According to GGA-PBEsol, ZrSSe (Pnma, orthorhombic) has an elastic Debye temperature of 310.1 K. At the SOGGA11 level, SrBeSbH (P3m1, trigonal) shows an elastic Debye temperature of 335.5 K. At the LDA level, KRbAg2O4 (Amm2) shows an elastic Debye temperature of 233.3 K. According to GGA-PBEsol, BaSr₃S₄ (Cmmm, orthorhombic) has an elastic Debye temperature of 309.3 K. At the GGA-PBEsol level, CsGeF₃ (P2₁/m, monoclinic) shows an elastic Debye temperature of 151.7 K. According to PET-OMat-S (machine-learned potential), Hf5SnSe12 (F222) has an elastic Debye temperature of 194.2 K. According to GGA-PBEsol, BaHfBi₂ (R3̄m, rhombohedral) has an elastic Debye temperature of 167.4 K. At the GGA-PBEsol level, LiAgIn₂Se₄ (I4̄, tetragonal) shows an elastic Debye temperature of 182.3 K. At the HSE06 level, InNi₂Sn (P4/mmm, tetragonal) shows an elastic Debye temperature of 269.4 K. At the GGA-PBEsol level, InGa₃As₂Sb₂ (Pm, monoclinic) shows an elastic Debye temperature of 258.3 K. According to SG4, KYTe₂ (P3̄m1, trigonal) has an elastic Debye temperature of 194.8 K. According to GGA-PBEsol, Ni₂CuAl (I4̄m2, tetragonal) has an elastic Debye temperature of 458.4 K. At the r²SCAN level, NaLiSn₂Cl₆ (R3, rhombohedral) shows an elastic Debye temperature of 143.5 K. At the GGA-PBEsol level, K₂InI₅ (C2, monoclinic) shows an elastic Debye temperature of 75.07 K. According to SOGGA, SrCd₂F₆ (P3̄1m, trigonal) has an elastic Debye temperature of 260.1 K. According to PET-OMat-S (machine-learned potential), Cu₂CdSnSTe₃ (Cm, monoclinic) has an elastic Debye temperature of 198.8 K. At the GGA-PBEsol level, Nb₁₁Ni (Immm, orthorhombic) shows an elastic Debye temperature of 269.1 K. At the GGA-PBEsol level, SrZnGeS4 (I-4) shows an elastic Debye temperature of 279.9 K. According to GGA-PBEsol, ZrTiSi2 (P21/m) has an elastic Debye temperature of 578.5 K. According to GGA-PBEsol, CuZnGe (F-43m) has an elastic Debye temperature of 274.4 K. At the GGA-PBEsol level, TiCoNiAl (F4̄3m, cubic) shows an elastic Debye temperature of 476.4 K. At the PET-MAD-S 1.6 (machine-learned potential) level, GaAlBSb₃ (C222₁, orthorhombic) shows an elastic Debye temperature of 323.1 K. According to GGA-PBEsol, LaTeF (P4/nmm, tetragonal) has an elastic Debye temperature of 274.5 K. At the GGA-PBEsol level, Mg₂BeHg₃Se₃Te₃ (Cm, monoclinic) shows an elastic Debye temperature of 173.5 K. At the GGA-PBEsol level, BaSrCd₄In₂Ga₂ (Amm2, orthorhombic) shows an elastic Debye temperature of 214.5 K. According to GGA-PBEsol, TaIrCu₂ (I4/mmm, tetragonal) has an elastic Debye temperature of 327.7 K. According to GGA-PBEsol, Na₂CdSnSe₄ (I4̄, tetragonal) has an elastic Debye temperature of 131.8 K. According to GGA-PBEsol, KBeP (P6₃/mmc, hexagonal) has an elastic Debye temperature of 497.4 K. At the GGA-PBEsol level, SnSi₇ (Amm2, orthorhombic) shows an elastic Debye temperature of 494.1 K. At the LDA level, Cd2Zn2S3Se (R3m) shows an elastic Debye temperature of 261.7 K. At the GGA-PBEsol level, BaTiN₂ (I4̄2d, tetragonal) shows an elastic Debye temperature of 333.0 K. According to PET-MAD-S 1.6+D3(BJ) (machine-learned potential), Hg₃ZnS₂Te₂ (Amm2, orthorhombic) has an elastic Debye temperature of 162.5 K.